Q: What does r2SCAN give for the titanium nitride TiN (remark: not checked against measurements)?
A: The resistivity–mean free path product, constant-λ approximation is 6.01 ×10⁻¹⁶ Ω m².

Task: estimate the r2SCAN on HSE06 geometries result for a Mg vacancy (V_Mg) in magnesium oxide MgO (charge +2, spin 2, about D4h symmetry, nucleus: Mg with 6 O at 2.07 to 2.14 Å, 2.14 Å from the atom with the most spin, mean of 8 alike) (remark: HSE06, which gave the structure, may spread the hole too far; the isotropic part lacks core polarization).
Answer: ²⁵Mg isotropic hyperfine coupling constant 0.74 MHz and b(²⁵Mg) = (A∥ − a)/2 -0.04 MHz

Q: What does optB88-vdW//rev-vdW-DF2 give for the dissociation step *COH → *OH + *C on the (111) facet of NiSi terminated by both Ni and Si (remark: not checked against measurements; the surface itself rearranges)?
A: The reaction energy at infinite separation of the adsorbed species is -1.52 eV.

Q: What does PBE0-D3(BJ)/SMD//B3LYP-D4 give for Si-C cleavage by HF(aq) in Si(OH)F₂-CH₂SiH₃ (cluster model for SiC or SiCO) (explicit solvation by 3 further H2O, 1 mol dm⁻³ etchant, by an associative mechanism) (remark: this method missed its lab check; the change with temperature is unreliable)?
A: The log10 of the per-bond transition state theory rate in s⁻¹ at 80 °C in 1 M etchant is -10.0.

Task: estimate the PBEsol result for theta-phase CuAl₂, (101)[010] symmetric tilt GB, Ag on Cu site (solute coverage of one atom per 0.92 nm²) (remark: not checked against measurements; a lower structure of the clean boundary exists).
Answer: E_seg at the most stable segregation site, relative to a substitutional site in bulk CuAl₂ (negative if bound) -0.18 eV

Task: estimate the r2SCAN result for the asymmetric Σ3 [11̄0] tilt boundary of a (551̄)/(117) bicrystal of bcc Mo.
Answer: shortest Mo-Mo contact 2.46 Å

Task: estimate the r2SCAN result for an O atom (bonded to 2 In and 1 Ga; 3.28 Å from the defect) at an O vacancy (charge 0; the missing O was bonded to 1 In and 2 Ga; nearest metals In at 1.7 Å, Ga at 1.8 Å, Ga at 2.5 Å, Ga at 3.3 Å and In at 3.4 Å) in amorphous In-Ga mixed oxide with a molar In-to-Ga ratio of 2:1 (remark: not checked against measurements; a learned potential made the glass; includes a lasting rearrangement of the glass; with the core hole its sign may differ).
Answer: initial-state oxygen 1s core-electron binding energy minus its mean value in the film without defects -0.45 eV and initial-state O 1s core-level binding energy shift relative to the same atom in the defect-free structure -0.35 eV

Task: estimate the r2SCAN result for Cl at the Σ5 (310)[001] symmetric tilt grain boundary in fcc Cu (most stable site, one solute atom per 0.81 nm²).
Answer: shortest Cl-Cu distance from the solute 2.23 Å, Bader charge of the Cl solute -0.62 e and site volume of the Cl solute from Voronoi tessellation 14.0 Å³

Q: What does PBE0-D3(BJ)/SMD//B3LYP-D4 with no outer waters and a literature proton hydration energy give for the solution-phase equilibrium [Sb(OH)(H₂O)₄]²⁺ ⇌ [Sb(OH)₂(H₂O)₂]⁺ + H⁺ + H₂O (solvent: water) (remark: the same calculation in ωB97M-V/SMD missed its lab check; the method's mean absolute error on like measurements is 4.1 log units)?
A: The −log K_a at 25 °C is -7.3.

Q: What does scalar-relativistic r2SCAN give for an isolated pair of neutral Be and Kr atoms (lowest electronic state found, relative to the separate atoms) (remark: not checked against measurements)?
A: The pair interaction energy at an interatomic distance of 2.4 Å is 0.675 eV, the pair interaction energy at an interatomic distance of 2.6 Å is 0.428 eV, the pair interaction energy at an interatomic distance of 2.8 Å is 0.265 eV, the pair interaction energy at an interatomic distance of 3 Å is 0.157 eV, the pair interaction energy at an interatomic distance of 3.25 Å is 0.076 eV and the pair interaction energy at an interatomic distance of 3.5 Å is 0.033 eV.

Q: What does HSE06 give for a N vacancy (V_N) in gallium nitride GaN (overall spin moment 0 μB when the defect charge is +1, 1 μB when it is 0) (remark: from an extrapolated curve; such barriers missed their lab check, and real ones can be far lower)?
A: The non-radiative electron-capture barrier by Marcus theory, starting from charge state +1 is 0.13 eV and the non-radiative hole-capture barrier by Marcus theory, starting from charge state 0 is 1.98 eV.

Q: What does PBEsol ΔSCF on r2SCAN+rVV10 geometries give for an O atom (in C6H17N2OZr; bonded to H and Zr, and to Zn of the surface; accepting an H bond from O, donating an H bond to O) of the adsorbed product of the step O-Zr(NEtMe)3* + H2O → O-Zr(NEtMe)2(OH)* + HNEtMe (earlier: Zr(NEtMe)4 binds at O-H and loses NEtMe as HNEtMe) on OH-terminated amorphous InGaZnO₄ (6.9 OH nm⁻²) (adsorption density 0.86 nm⁻²) (remark: not checked against measurements; one small patch, and a learned potential made the glass; the surface is metastable, as it has a lower form; the product may have lower forms)?
A: The O 1s BE shift from O with 2 bonded H neighbors in H₂O vapor is -4.06 eV.